Relaxed structures from a DFT study of Fe on Ga's site at the As core of the Frank partial of vacancy type in GaAs (F-43m)

They can include metastable forms and reference structures, such as a clean host or a free molecule. Learned potentials proposed many of the starting structures, and made any amorphous part.

The defect in the dipole's cell (As308FeGa307, charge +1, net moment 4 μB), relaxed in r2SCAN:
616
Lattice="21.3215 -21.2769 -1.8854 20.0624 21.2769 1.9412 0 0 16.0337" pbc="T T T"
As 23.971 -11.879 0.045
Ga 26.29 -11.049 0.016
As 26.293 -8.591 0.022
Ga 21.703 -7.756 0.047
Ga 28.536 -7.618 -0.015
As 33.068 -7.445 0.013
Ga 7.868 -6.64 0.049
Ga 35.273 -6.253 0.039
As 28.511 -5.211 0.007
Ga 24.011 -4.55 0.033
As 7.914 -4.168 0.044
Ga 30.553 -3.883 0.019
As 35.277 -3.73 0.041
Ga 10.275 -3.609 -0.02
Ga 3.35 -2.958 0.036
As 24.098 -2.115 0.035
Ga 29.539 -1.702 0.03
Ga 26.364 -1.235 0.013
As 37.707 -0.352 0.049
As 19.106 -18.341 0.093
Ga 21.494 -17.579 0.099
As 21.587 -15.117 0.073
Ga 23.945 -14.342 0.06
Ga 16.948 -14.099 0.076
As 17.003 -11.632 0.07
Ga 19.349 -10.947 0.062
Ga 12.432 -10.404 0.08
As 19.379 -8.495 0.062
As 12.445 -7.946 0.094
Ga 14.807 -7.369 0.067
As 21.707 -5.309 0.051
As 14.833 -4.928 0.078
Ga 17.183 -4.313 0.075
Ga 37.636 -2.847 0.051
As 17.228 -1.892 0.104
Ga 19.547 -1.166 0.075
As 3.49 -0.474 0.052
Ga 12.667 -0.53 0.15
Ga 14.908 2.143 0.264
As 12.555 1.799 1.018
Ga 9.48 7.567 1.74
As 9.537 10.027 1.845
As 7.373 6.173 1.932
As 14.12 7.687 1.903
As 16.319 11.044 1.938
Ga 11.683 11.347 1.888
As 18.641 14.33 1.949
Ga 27.475 -14.303 2.029
As 27.478 -11.797 2.028
Ga 29.678 -10.612 1.974
As 22.841 -8.589 2.049
As 29.76 -8.154 2.008
Ga 25.152 -7.773 2.03
Ga 31.89 -6.772 2.019
As 25.151 -5.322 2.035
Ga 27.411 -4.396 2.016
As 31.885 -4.265 2.027
As 4.503 -3.836 2.038
Ga 6.889 -3.166 2.046
Ga 34.053 -2.928 2.038
As 27.726 -1.964 2.023
Ga 22.991 -1.252 2.046
As 7.165 -0.652 2.044
As 34.063 -0.304 2.038
Ga 4.805 0.316 2.03
Ga 31.87 0.991 2.028
As 22.983 1.176 2.043
Ga 25.294 1.947 2.029
As 4.96 2.815 2.014
As 32.156 3.473 2.02
Ga 34.541 4.03 2.023
As 25.301 4.354 2.022
Ga 27.647 4.923 2.019
Ga 20.816 5.307 2.034
As 34.655 6.517 2.012
As 27.729 7.356 2.004
As 20.861 7.745 1.982
Ga 30.108 7.859 2.008
Ga 23.175 8.48 1.991
Ga 16.362 8.609 1.953
As 30.128 10.317 2.001
As 23.196 10.923 1.978
Ga 25.535 11.603 1.988
Ga 18.626 11.877 1.958
As 25.567 14.051 1.98
Ga 20.981 15.107 1.965
As 21.042 17.566 1.96
As 22.685 -18.407 2.11
Ga 17.936 -17.489 2.095
As 25.13 -15.153 2.068
As 18.064 -15.01 2.081
Ga 20.425 -14.277 2.077
As 20.48 -11.813 2.066
As 13.549 -11.337 2.071
Ga 22.816 -11.047 2.051
Ga 15.899 -10.711 2.073
As 15.92 -8.257 2.076
As 8.961 -7.571 2.058
Ga 18.268 -7.617 2.068
Ga 11.308 -6.963 2.068
As 18.289 -5.178 2.075
As 11.319 -4.475 2.078
Ga 20.606 -4.453 2.059
Ga 13.719 -4.074 2.087
As 20.68 -2.015 2.065
As 13.679 -1.667 2.117
Ga 16.066 -1.055 2.102
Ga 38.947 0.457 2.052
As 16.239 1.338 2.117
Ga 18.511 2.107 2.07
Ga 7.366 3.589 2.062
As 18.518 4.536 2.064
Ga 13.984 5.305 2.131
As 11.606 4.738 2.584
As 12.672 1.634 3.607
As 10.879 6.927 3.61
Ga 12.927 8.321 3.876
As 12.899 10.745 3.9
Ga 15.143 11.795 3.936
As 15.151 14.266 3.931
Ga 17.471 15.14 3.95
As 17.501 17.606 3.944
Ga 26.276 -11.047 4.032
As 26.284 -8.588 4.037
As 12.448 -7.941 4.046
Ga 28.516 -7.593 4.013
As 33.07 -7.448 4.023
Ga 35.275 -6.251 4.044
As 28.5 -5.194 4.029
Ga 24.012 -4.55 4.043
Ga 30.551 -3.882 4.031
As 35.278 -3.728 4.041
Ga 3.351 -2.96 4.032
As 24.101 -2.116 4.05
Ga 29.539 -1.701 4.015
Ga 26.367 -1.236 4.04
As 3.493 -0.477 4.008
Ga 1.157 0.397 4
As 30.531 0.496 4.037
Ga 35.356 0.517 4.035
As 26.395 1.145 4.043
Ga 21.859 2.018 4.05
As 35.616 3.048 4.032
Ga 3.759 3.645 4.009
As 28.736 4.114 4.042
As 21.914 4.452 4.038
Ga 31.124 4.475 4.037
Ga 24.224 5.19 4.041
As 31.214 6.933 4.017
Ga 33.578 7.479 4.019
As 24.278 7.619 3.998
As 17.473 7.794 3.968
Ga 26.618 8.272 3.987
Ga 19.766 8.593 3.985
As 26.646 10.706 3.986
As 19.763 11.041 3.967
Ga 29.02 11.245 4.001
Ga 22.088 11.8 3.979
As 22.125 14.256 3.971
Ga 24.478 14.968 3.985
Ga 19.87 18.403 3.958
As 19.964 20.879 3.952
As 19.106 -18.342 4.103
Ga 21.493 -17.584 4.11
As 21.583 -15.12 4.085
Ga 23.94 -14.346 4.07
Ga 16.945 -14.105 4.083
As 23.962 -11.881 4.057
As 17 -11.637 4.075
Ga 19.346 -10.949 4.071
Ga 12.438 -10.396 4.06
As 19.378 -8.498 4.069
Ga 21.702 -7.757 4.056
Ga 14.809 -7.365 4.086
Ga 7.858 -6.648 4.062
As 21.709 -5.311 4.059
As 14.831 -4.923 4.099
Ga 17.183 -4.32 4.082
As 7.895 -4.178 4.067
Ga 37.637 -2.845 4.059
As 17.232 -1.898 4.08
Ga 19.551 -1.165 4.062
As 37.706 -0.35 4.053
As 19.556 1.266 4.094
Ga 15.022 2.128 4.052
As 8.569 2.624 4.07
As 15.117 4.526 4.126
Ga 17.399 5.362 4.067
Ga 10.259 -3.646 4.181
Ga 12.673 -0.714 4.173
Ga 8.223 0.138 4.171
Fe 10.948 3.307 4.42
As 10.326 -1.228 4.824
Ga 28.61 1.824 4.798
Ga 9.559 7.386 5.691
As 9.587 9.916 5.799
Ga 29.711 -10.671 5.933
As 7.383 6.13 5.896
As 14.109 7.643 5.895
As 16.317 11.03 5.946
Ga 11.681 11.34 5.892
Ga 27.499 -14.325 6.02
As 27.491 -11.817 6.022
As 29.775 -8.197 5.993
Ga 25.148 -7.769 6.043
Ga 31.889 -6.779 6.025
As 25.15 -5.318 6.049
Ga 27.41 -4.39 6.039
As 31.886 -4.268 6.037
As 4.455 -3.866 6.045
Ga 34.068 -2.948 6.048
As 27.743 -1.96 6.041
As 34.123 -0.336 6.047
Ga 4.648 0.327 6.044
Ga 31.93 0.87 6.038
Ga 25.221 1.909 6.037
As 4.957 2.809 6.028
As 32.153 3.409 6.029
Ga 7.393 3.564 6.011
Ga 34.525 4.02 6.034
As 25.342 4.337 6.027
Ga 27.673 5.057 6.024
Ga 20.814 5.297 6.042
As 34.651 6.509 6.026
As 27.714 7.454 6.011
As 20.867 7.737 5.996
Ga 30.11 7.879 6.015
Ga 23.18 8.48 6.002
Ga 16.351 8.587 5.963
As 30.135 10.332 6.008
As 23.194 10.92 5.987
Ga 25.537 11.579 5.996
Ga 18.623 11.871 5.966
As 25.562 14.032 5.992
As 18.639 14.326 5.957
Ga 20.98 15.104 5.97
As 21.043 17.564 5.963
As 22.687 -18.41 6.121
Ga 17.934 -17.488 6.103
As 25.141 -15.156 6.071
As 18.061 -15.008 6.091
Ga 20.421 -14.276 6.086
As 20.477 -11.812 6.076
As 13.537 -11.317 6.079
Ga 22.811 -11.045 6.062
Ga 15.896 -10.727 6.08
As 22.838 -8.586 6.06
As 15.92 -8.28 6.079
As 8.971 -7.583 6.065
Ga 18.265 -7.627 6.076
Ga 11.355 -7.106 6.078
As 18.287 -5.191 6.08
As 11.403 -4.678 6.083
Ga 20.602 -4.461 6.066
Ga 13.734 -4.018 6.107
Ga 6.818 -3.201 6.064
As 20.656 -2.026 6.069
As 13.837 -1.565 6.15
Ga 22.971 -1.263 6.053
Ga 16.192 -1.038 6.109
As 6.89 -0.681 6.077
Ga 38.954 0.454 6.061
As 22.94 1.164 6.051
As 16.063 1.369 6.136
Ga 18.401 2.116 6.087
As 18.507 4.541 6.07
Ga 13.961 5.242 6.144
As 11.567 4.627 6.498
As 10.318 -1.238 7.35
Ga 28.61 1.825 7.272
As 10.893 6.846 7.625
Ga 12.926 8.292 7.869
As 12.897 10.722 7.899
Ga 15.139 11.79 7.941
As 15.15 14.265 7.939
Ga 26.289 -11.052 8.03
As 26.292 -8.593 8.039
Ga 28.539 -7.628 8.011
As 33.071 -7.465 8.028
As 28.513 -5.219 8.032
Ga 30.553 -3.886 8.043
Ga 10.261 -3.667 7.99
Ga 26.362 -1.231 8.034
Ga 8.24 0.096 7.995
Ga 1.15 0.394 8.042
As 30.529 0.495 8.036
As 26.395 1.149 8.032
As 35.616 3.044 8.039
Ga 3.761 3.644 8.014
As 28.735 4.119 8.012
As 21.922 4.449 8.04
Ga 31.124 4.476 8.018
Ga 24.229 5.188 8.014
As 31.213 6.935 8.018
Ga 33.572 7.493 8.024
As 24.275 7.617 8.012
As 17.465 7.789 7.984
Ga 26.615 8.267 8.033
Ga 19.761 8.586 7.994
As 26.641 10.699 8.012
As 19.756 11.033 7.976
Ga 29.012 11.238 8.012
Ga 22.08 11.788 7.989
As 22.108 14.241 7.979
Ga 24.456 14.944 7.989
Ga 17.472 15.139 7.958
As 17.504 17.607 7.952
Ga 19.877 18.405 7.965
As 19.989 20.881 7.96
As 19.103 -18.342 8.11
Ga 21.49 -17.58 8.115
As 21.587 -15.118 8.089
Ga 23.945 -14.341 8.072
Ga 16.946 -14.099 8.095
As 23.97 -11.879 8.061
As 17 -11.633 8.089
Ga 19.346 -10.948 8.081
Ga 12.43 -10.409 8.096
As 19.376 -8.497 8.081
As 12.444 -7.953 8.11
Ga 21.699 -7.756 8.067
Ga 14.81 -7.392 8.081
Ga 7.859 -6.66 8.065
Ga 35.274 -6.26 8.057
As 21.705 -5.31 8.07
As 14.841 -4.956 8.085
Ga 24.008 -4.548 8.053
Ga 17.189 -4.334 8.09
As 7.895 -4.192 8.059
As 35.278 -3.735 8.059
Ga 3.345 -2.97 8.052
Ga 37.637 -2.85 8.069
As 24.097 -2.114 8.054
As 17.245 -1.913 8.114
Ga 29.54 -1.704 8.051
Ga 19.562 -1.174 8.089
Ga 12.618 -0.729 8.122
As 3.482 -0.485 8.069
As 37.706 -0.354 8.066
Ga 35.356 0.513 8.06
As 19.568 1.258 8.06
Ga 21.868 2.015 8.058
As 8.553 2.62 8.083
As 15.108 4.542 8.149
Ga 17.406 5.359 8.08
Ga 15.016 2.152 8.225
Ga 10.929 3.408 8.502
As 12.662 1.618 8.948
Ga 9.535 7.384 9.699
As 9.588 9.905 9.795
As 7.378 6.112 9.906
As 14.095 7.674 9.915
Ga 11.689 11.318 9.899
Ga 27.493 -14.316 10.026
As 27.493 -11.816 10.027
Ga 29.73 -10.707 9.959
As 29.785 -8.224 10.006
Ga 25.151 -7.775 10.047
Ga 31.894 -6.799 10.034
Ga 27.409 -4.396 10.033
As 31.891 -4.286 10.042
As 27.722 -1.964 10.041
Ga 31.87 0.99 10.045
Ga 25.294 1.949 10.049
As 4.968 2.794 10.032
As 32.155 3.472 10.038
Ga 34.539 4.03 10.04
As 25.301 4.355 10.039
Ga 27.647 4.921 10.036
Ga 20.832 5.304 10.044
As 34.653 6.517 10.03
As 27.728 7.354 10.021
As 20.856 7.741 10.011
Ga 30.106 7.858 10.025
Ga 23.17 8.476 10.014
Ga 16.348 8.593 9.978
As 30.126 10.315 10.018
As 23.19 10.918 9.998
As 16.312 11.033 9.955
Ga 25.53 11.594 10.006
Ga 18.62 11.869 9.976
As 25.557 14.039 9.997
As 18.637 14.323 9.967
Ga 20.977 15.1 9.982
As 21.038 17.56 9.977
As 22.683 -18.41 10.121
Ga 17.934 -17.489 10.112
As 25.139 -15.157 10.07
As 18.064 -15.009 10.098
Ga 20.426 -14.277 10.094
As 20.48 -11.813 10.084
As 13.548 -11.337 10.09
Ga 22.816 -11.047 10.068
Ga 15.898 -10.713 10.094
As 22.84 -8.589 10.067
As 15.919 -8.26 10.099
As 8.956 -7.576 10.077
Ga 18.267 -7.622 10.088
Ga 11.305 -6.977 10.088
As 25.15 -5.323 10.053
As 18.289 -5.183 10.096
As 11.314 -4.49 10.098
Ga 20.605 -4.455 10.078
Ga 13.721 -4.131 10.094
As 4.488 -3.854 10.056
Ga 6.874 -3.208 10.074
Ga 34.053 -2.936 10.056
As 20.682 -2.017 10.085
As 13.699 -1.724 10.114
Ga 22.991 -1.252 10.064
Ga 16.084 -1.084 10.101
As 7.135 -0.707 10.084
As 34.062 -0.308 10.055
Ga 4.79 0.293 10.051
Ga 38.945 0.455 10.07
As 22.984 1.176 10.065
As 16.248 1.313 10.12
Ga 18.526 2.101 10.081
Ga 7.379 3.542 10.053
As 18.538 4.529 10.066
Ga 13.99 5.287 10.172
As 11.576 4.745 10.617
As 12.716 1.538 11.436
As 10.839 6.89 11.672
Ga 12.906 8.285 11.906
As 12.889 10.715 11.921
Ga 26.291 -11.057 12.04
As 26.292 -8.596 12.045
Ga 28.532 -7.618 12.006
As 33.073 -7.47 12.042
As 28.51 -5.213 12.03
Ga 30.553 -3.887 12.039
Ga 29.539 -1.705 12.027
As 3.487 -0.486 12.031
Ga 1.153 0.394 12.018
As 35.615 3.047 12.048
Ga 3.754 3.644 12.018
As 31.213 6.933 12.034
Ga 33.577 7.478 12.037
As 24.278 7.617 12.018
As 17.447 7.788 12.001
Ga 26.618 8.269 12.005
Ga 19.746 8.589 12.013
As 26.645 10.703 12.004
As 19.751 11.035 11.988
Ga 29.018 11.241 12.019
Ga 15.133 11.776 11.957
Ga 22.078 11.791 11.999
As 22.115 14.246 11.989
As 15.147 14.251 11.95
Ga 24.467 14.953 12.003
Ga 17.466 15.13 11.968
As 17.498 17.598 11.962
Ga 19.867 18.397 11.976
As 19.961 20.874 11.971
As 19.106 -18.342 12.118
Ga 21.494 -17.583 12.124
As 21.59 -15.12 12.097
Ga 23.951 -14.347 12.082
Ga 16.946 -14.104 12.101
As 23.972 -11.883 12.068
As 17.001 -11.637 12.095
Ga 19.347 -10.949 12.089
Ga 12.438 -10.395 12.08
As 19.378 -8.497 12.09
As 12.447 -7.938 12.069
Ga 21.702 -7.757 12.074
Ga 14.808 -7.362 12.11
Ga 7.859 -6.651 12.085
Ga 35.273 -6.261 12.063
As 21.707 -5.311 12.079
As 14.827 -4.918 12.129
Ga 24.011 -4.551 12.06
Ga 17.181 -4.32 12.101
As 7.896 -4.179 12.098
As 35.277 -3.736 12.058
Ga 3.345 -2.97 12.053
Ga 37.635 -2.849 12.076
As 24.097 -2.116 12.069
As 17.231 -1.896 12.099
Ga 19.55 -1.164 12.078
Ga 26.363 -1.236 12.057
As 37.704 -0.353 12.071
As 30.53 0.492 12.054
Ga 35.355 0.515 12.051
As 26.394 1.144 12.061
As 19.545 1.268 12.118
Ga 21.852 2.017 12.068
Ga 15.052 2.135 12.053
As 8.542 2.596 12.1
As 28.734 4.112 12.06
As 15.176 4.524 12.118
As 21.914 4.45 12.056
Ga 31.122 4.475 12.055
Ga 24.224 5.187 12.059
Ga 17.443 5.36 12.071
Ga 10.26 -3.649 12.206
Ga 12.685 -0.788 12.157
Ga 8.233 0.092 12.186
Ga 10.991 3.132 12.339
As 10.34 -1.224 12.849
Ga 28.61 1.821 12.815
Ga 9.558 7.31 13.819
As 9.61 9.856 13.825
Ga 29.716 -10.671 13.946
As 7.352 6.133 13.916
As 13.994 7.524 13.943
Ga 11.687 11.31 13.927
As 27.493 -11.814 14.039
As 29.777 -8.195 14
Ga 31.89 -6.779 14.036
Ga 27.415 -4.398 14.04
As 31.886 -4.268 14.047
As 27.743 -1.967 14.048
As 4.947 2.813 14.029
As 32.153 3.409 14.046
As 25.339 4.337 14.047
Ga 27.67 5.056 14.042
As 34.651 6.509 14.044
As 27.716 7.453 14.028
As 20.865 7.735 14.012
Ga 30.111 7.878 14.033
Ga 16.253 8.521 13.992
Ga 23.178 8.479 14.018
As 30.135 10.332 14.027
As 23.193 10.919 14.004
As 16.282 10.982 13.968
Ga 25.537 11.579 14.014
Ga 18.594 11.844 13.986
As 25.562 14.031 14.01
As 18.625 14.306 13.976
Ga 20.968 15.092 13.989
As 21.035 17.554 13.981
As 22.685 -18.407 14.134
Ga 17.937 -17.488 14.12
As 25.139 -15.153 14.09
As 18.065 -15.008 14.106
Ga 20.427 -14.277 14.101
Ga 27.495 -14.32 14.064
As 20.482 -11.813 14.091
As 13.538 -11.316 14.097
Ga 22.818 -11.048 14.075
Ga 15.896 -10.722 14.099
As 22.843 -8.589 14.075
As 15.919 -8.273 14.102
Ga 25.155 -7.774 14.054
As 8.975 -7.579 14.086
Ga 18.264 -7.621 14.095
Ga 11.358 -7.091 14.1
As 25.153 -5.322 14.06
As 18.282 -5.184 14.102
As 11.405 -4.66 14.113
Ga 20.598 -4.458 14.084
Ga 13.729 -3.979 14.134
As 4.464 -3.856 14.065
Ga 6.828 -3.175 14.094
Ga 34.068 -2.948 14.062
As 20.649 -2.022 14.091
Ga 22.965 -1.262 14.071
Ga 16.186 -1.017 14.119
As 6.913 -0.644 14.122
As 34.123 -0.336 14.063
Ga 4.655 0.331 14.057
Ga 38.954 0.454 14.077
Ga 31.93 0.869 14.054
As 22.934 1.165 14.069
Ga 25.217 1.908 14.054
Ga 18.37 2.118 14.108
Ga 7.365 3.591 14.071
Ga 34.526 4.02 14.051
As 18.511 4.542 14.094
Ga 13.902 5.077 14.113
Ga 20.814 5.294 14.061
As 13.829 -1.518 14.192
As 16.024 1.388 14.179
As 12.139 3.396 14.44
Ga 28.609 1.825 15.288
As 10.373 -1.171 15.38
As 10.738 6.821 15.848
Ga 12.833 8.21 15.94
As 12.878 10.669 15.935
Ga 8.318 0.209 16.002
As 26.395 1.146 16.046
Ga 3.759 3.648 16.03
As 28.735 4.119 16.029
Ga 31.124 4.476 16.034
Ga 24.224 5.188 16.035
As 31.214 6.935 16.035
Ga 33.573 7.493 16.042
As 24.278 7.617 16.026
As 17.457 7.788 15.99
Ga 26.618 8.269 16.049
Ga 19.752 8.588 16.002
As 26.644 10.702 16.029
As 19.754 11.034 15.991
Ga 29.015 11.242 16.03
Ga 15.114 11.765 15.962
Ga 22.08 11.792 16.004
As 15.141 14.248 15.958
As 22.112 14.245 15.997
Ga 24.461 14.953 16.007
Ga 17.463 15.13 15.975
As 17.501 17.601 15.969
Ga 19.874 18.402 15.983
As 19.987 20.879 15.978
Ga 1.154 0.397 16.056
As 30.529 0.496 16.053
Ga 35.357 0.515 16.076
As 19.553 1.266 16.078
Ga 21.856 2.017 16.074
As 8.582 2.813 16.097
As 35.618 3.045 16.055
As 21.915 4.451 16.065
Ga 17.394 5.36 16.103
Ga 10.756 4.299 16.237
As 15.116 4.539 16.157
